r2SCAN predicts that dissolved Ga in Nb1 Si2 (space group P6_222) (chemical potentials bounded by the elemental phases or spontaneous vacancy formation, competing compounds not considered) (remark: not checked against measurements) has an activation energy for interstitial diffusion at equilibrium under Nb-rich conditions, referenced to the most stable site of 4.57 eV and an activation energy for interstitial diffusion at equilibrium under Si-rich conditions, referenced to the most stable site of 3.77 eV. RPBE on r2SCAN geometries predicts that dissolved Pd in Zr (space group P6_3/mmc) (remark: the same calculation in r2SCAN missed its lab check) has an activation energy for interstitial diffusion at equilibrium, referenced to the most stable site of 1.63 eV. PBEsol on r2SCAN geometries predicts that dissolved Cd in Hf1 N1 (space group Fm-3m) (chemical potentials bounded by the elemental phases or spontaneous vacancy formation, competing compounds not considered) (remark: not checked against measurements) has an activation energy for interstitial diffusion at equilibrium under Hf-rich conditions, referenced to the most stable site of 10.55 eV and an activation energy for interstitial diffusion at equilibrium under N-rich conditions, referenced to the most stable site of 12.45 eV. RPBE on r2SCAN geometries predicts that dissolved Cd in N1 V1 (space group P-6m2) (chemical potentials bounded by the elemental phases or spontaneous vacancy formation, competing compounds not considered) (remark: not checked against measurements; a structure wasn't relaxed in its final electronic state) has an activation energy for interstitial diffusion at equilibrium under V-rich conditions, referenced to the most stable site of 9.96 eV and an activation energy for interstitial diffusion at equilibrium under N-rich conditions, referenced to the most stable site of 11.90 eV. optB86b-vdW on r2SCAN geometries predicts that dissolved Cr in NiSi2 (space group Fm-3m) (rich limits set by the pure elements or spontaneous vacancies, ignoring other compounds) (remark: not checked against measurements) has an activation energy for interstitial diffusion at equilibrium under Ni-rich conditions, referenced to the most stable site of 4.55 eV and an activation energy for interstitial diffusion at equilibrium under Si-rich conditions, referenced to the most stable site of 4.81 eV. optB86b-vdW on r2SCAN geometries gives dissolved Ga in N1 Zr1 (space group Fm-3m) (chemical potentials bounded by the elemental phases or spontaneous vacancy formation, competing compounds not considered) (remark: not checked against measurements) an activation energy for interstitial diffusion at equilibrium under Zr-rich conditions, referenced to the most stable site of 7.85 eV and an activation energy for interstitial diffusion at equilibrium under N-rich conditions, referenced to the most stable site of 9.56 eV. PBEsol on r2SCAN geometries gives dissolved Cd in W2C (space group P-31m) (rich limits set by the pure elements or spontaneous vacancies, ignoring other compounds) (remark: not checked against measurements) an activation energy for interstitial diffusion at equilibrium under W-rich conditions, referenced to the most stable site of 5.67 eV and an activation energy for interstitial diffusion at equilibrium under C-rich conditions, referenced to the most stable site of 5.78 eV. r2SCAN predicts that dissolved Mg in N1 V2 (space group P-31m) (chemical potentials bounded by the elemental phases or spontaneous vacancy formation, competing compounds not considered) (remark: not checked against measurements) has an activation energy for interstitial diffusion at equilibrium under V-rich conditions, referenced to the most stable site of 6.20 eV and an activation energy for interstitial diffusion at equilibrium under N-rich conditions, referenced to the most stable site of 7.84 eV. PBEsol on r2SCAN geometries gives dissolved Ga in N1 Ti2 (space group P4_2/mnm) (chemical potentials bounded by the elemental phases or spontaneous vacancy formation, competing compounds not considered) (remark: not checked against measurements) an activation energy for interstitial diffusion at equilibrium under Ti-rich conditions, referenced to the most stable site of 1.28 eV and an activation energy for interstitial diffusion at equilibrium under N-rich conditions, referenced to the most stable site of 2.93 eV. RPBE on r2SCAN geometries gives dissolved Ge in WSi2 (space group I4/mmm) (rich limits set by the pure elements or spontaneous vacancies, ignoring other compounds) (remark: not checked against measurements; may not be converged with the cell's size; this route is in doubt) an activation energy for interstitial diffusion at equilibrium under W-rich conditions, referenced to the most stable site of 8.42 eV and an activation energy for interstitial diffusion at equilibrium under Si-rich conditions, referenced to the most stable site of 7.97 eV. r2SCAN gives dissolved Os in N5 Ta4 (space group I4/m) (chemical potentials bounded by the elemental phases or spontaneous vacancy formation, competing compounds not considered) (remark: not checked against measurements) an activation energy for interstitial diffusion at equilibrium under Ta-rich conditions, referenced to the most stable site of 5.70 eV and an activation energy for interstitial diffusion at equilibrium under N-rich conditions, referenced to the most stable site of 6.03 eV. RPBE on r2SCAN geometries predicts that dissolved Ir in Ni3 Si1 (space group Pm-3m) (chemical potentials bounded by the elemental phases or spontaneous vacancy formation, competing compounds not considered) (remark: not checked against measurements) has an activation energy for interstitial diffusion at equilibrium under Ni-rich conditions, referenced to the most stable site of 4.17 eV and an activation energy for interstitial diffusion at equilibrium under Si-rich conditions, referenced to the most stable site of 4.74 eV.